Simulation summary

formula & symmetry & method & result & experiment \\
\hline
12R-lead(II) iodide & R$\bar{3}$m, rhombohedral & r²SCAN shifted to the HSE06 gap + SOC & refractive index at 589 nm (E ⊥ c) 3.07; refractive index n$_{c}$ at 589 nm 2.80 & PbI2 (P-3m1): refractive index 2.8 (at 589 nm, in the basal plane), refractive index 2.13 (at 589 nm, along c) \\
InNbTi$_{2}$ & P4/mmm, tetragonal & r2SCAN & bulk modulus K 107 GPa & - \\
C$_{4}$H$_{8}$BNaO$_{4}$ & C2/c, monoclinic & r²SCAN+rVV10 & m$_{e}$* along c 0.80 m_0; m$_{e}$* (⊥ bc) 2.0 m_0; b-axis electron effective mass 3.5 m_0 & - \\
Eu$_{3}$Ga$_{5}$ & Cmcm, orthorhombic & r2SCAN & number of 5d electrons per europium atom in filled states 1.6; DOS-weighted average of E − E$_{F}$ over occupied Eu 5d states -2.68 eV; number of 4f electrons per europium atom in filled states 6.8; DOS-weighted average of E − E$_{F}$ over occupied Eu 4f states -0.36 eV; number of 4s electrons per gallium atom in filled states 1.0; DOS-weighted average of E − E$_{F}$ over occupied Ga 4s states -6.39 eV & - \\
Br$_{6}$Cl$_{2}$MnSn$_{3}$ & C2/m, monoclinic & r²SCAN+U+rVV10 shifted to the HSE06 gap & n(589 nm) at 32° from c 2.34; index of refraction for b-polarized light (589 nm) 2.37; index of refraction at 589 nm along a principal axis tilted 29° from a 2.50 & - \\
Bi$_{2}$Ca$_{2}$Mg & Ibam, orthorhombic & r²SCAN+rVV10 & electric field gradient V$_{zz}$ at Ca 1.45 ×10²¹ V/m²; Ca-site field-gradient asymmetry parameter 0.71; magnitude of C$_{Q}$(Ca) 1.44 MHz; position of the highest-frequency peak in the calcium NQR spectrum 0.291 MHz; electric field gradient V$_{zz}$ at Mg 0.53 ×10²¹ V/m²; Mg-site field-gradient asymmetry parameter 0.70 & - \\
Cl$_{2}$La$_{6}$S$_{3}$Si & C2/m, monoclinic & r²SCAN+rVV10 & heat of formation -2.07 eV/atom & - \\
Pd$_{6}$Pt$_{5}$Sn & Cmmm, orthorhombic & r2SCAN & Fermi-level DOS projected onto Pd 4d orbitals (per eV per Pd atom) 0.96; Fermi-level DOS projected onto Pt 5d orbitals (per eV per Pt atom) 1.15; Fermi-level DOS projected onto Sn 5s orbitals (per eV per Sn atom) 0.10; Fermi-level DOS projected onto Sn 5p orbitals (per eV per Sn atom) 0.15 & - \\
C$_{16}$H$_{14}$Cu$_{2}$I$_{2}$N$_{4}$S$_{2}$ & P2$_{1}$/c, monoclinic & r²SCAN+rVV10 & average QTAIM charge of Cu 0.49 e; average QTAIM charge of C 0.24 e; average QTAIM charge of N -1.29 e; average QTAIM charge of H 0.08 e; average QTAIM charge of S 0.11 e; average QTAIM charge of I -0.46 e & - \\
AcCuZnP2 & P3m1 & r2SCAN & mean energy of the filled zinc 3d states measured from the valence band edge -7.68 eV; number of 3p electrons per phosphorus atom in filled states 4.2; mean energy of the filled phosphorus 3p states measured from the valence band edge -3.20 eV & - \\
MgPtCu2 & I-4m2 & r2SCAN & heat of formation -0.37 eV/atom & - \\
Au$_{3}$CaIn$_{3}$ & Pmmn, orthorhombic & r2SCAN & average Bader volume of Ca 15.5 Å3; average Bader volume of Au 27.1 Å3; average Bader volume of In 21.1 Å3 & - \\
Mo$_{2}$Se$_{2}$Te$_{4}$W & P3m1, trigonal & HSE06 & calculated band gap 0.49 eV & - \\
V$_{8}$W$_{3}$Zr & P3m1, trigonal & r2SCAN & density of states at the Fermi level with spin-orbit coupling 0.54 per eV per atom; cohesive energy E$_{c}$ including the spin-orbit interaction 5.46 eV/atom & - \\
Ir$_{4}$ScZnZr$_{2}$ & R$\bar{3}$m, rhombohedral & r2SCAN & Fermi-level DOS projected onto Sc 3d orbitals (per eV per Sc atom) 0.15; Fermi-level DOS projected onto Zr 4d orbitals (per eV per Zr atom) 0.28; Fermi-level DOS projected onto Ir 5d orbitals (per eV per Ir atom) 0.53; Fermi-level DOS projected onto Zn 3d orbitals (per eV per Zn atom) 0.003 & - \\
NbPt$_{9}$Y$_{2}$ & P4/mmm, tetragonal & r2SCAN & average QTAIM charge of Y 1.80 e; average QTAIM charge of Nb 1.75 e; average QTAIM charge of Pt -0.60 e & - \\